Simulation summary

tetragonal Al2 La1 Y1(110) surface (space group P4/mmm, #123) (film thickness 20.6 Å) was studied in PBEsol, where its work function Φ equals 3.1 eV. The (11-20) surface of IrRhCoCu (space group P3m1) (4.0 Å film) was studied in HSE06 (remark: doubtful), where its work function Φ equals 4.2 eV. Within HSEsol, orthorhombic Nb1 Sb1 Zr1(100) surface (space group Pnma, #62) (film thickness 11.0 Å) is found to have a work function Φ of 3.0 eV. Within r2SCAN+rVV10, tetragonal Co1 Hf1 Si1(100) surface (space group I4/mmm, #139) (film thickness 3.7 Å) is found to have a work function Φ of 4.6 eV. Within PBEsol, a (101)-oriented slab of La1 Sc2 Y2 (thickness ≈ 12 Å, indices referred to the ordered cell) is found to have a work function Φ of 3.1 eV. tetragonal La1 Pd4 Sn2(101) surface (space group I4/mcm, #140) (film thickness 5.8 Å) was studied in PBEsol, where its work function Φ equals 4.0 eV. trigonal Al2 Sc1 Si2(0001) surface (space group P-3m1, #164) (film thickness 12.3 Å) was studied in rev-vdW-DF2, where its work function Φ equals 4.2 eV. Within PBEsol, tetragonal Ni1 Se1(001) surface (space group P42/mnm, #136) (film thickness 10.7 Å) is found to have a work function Φ of 4.9 eV. cubic Al2 Cu1 Pd1(110) surface (space group Fm-3m, #225) (film thickness 10.6 Å) was studied in HSE06, where its work function Φ equals 4.8 eV. Within LDA, tetragonal Al1 Co2 Ni1 Pt2(110) surface (space group P4mm, #99) (film thickness 7.6 Å) is found to have a work function Φ of 5.1 eV. Within PBEsol, trigonal Al3 Co1 Ni1 Rh1(11-20) surface (space group P3m1, #156) (film thickness 4.1 Å) is found to have a work function Φ of 4.8 eV. Within mBEEF, tetragonal Pd2 Sr1 Zr1(110) surface (space group P4/mmm, #123) (film thickness 7.2 Å) is found to have a work function Φ of 3.0 eV. Within HISS, tetragonal Mo1 N4 Ti4(100) surface (space group I4/m, #87) (film thickness 9.9 Å) is found to have a work function Φ of 2.8 eV. The (100) surface of YCu2Si2 (space group I4/mmm) (3.9 Å film) was studied in HSE06 (remark: doubtful), where its work function Φ equals 4.1 eV. Within optB88-vdW, tetragonal C2 Hf1 Ta1(100) surface (space group P4/nmm, #129) (film thickness 9.6 Å) is found to have a work function Φ of 4.0 eV. tetragonal Pd1 Sn2 Sr1 Zn1(100) surface (space group P4/nmm, #129) (film thickness 4.5 Å) was studied in OFR2, where its work function Φ equals 3.8 eV.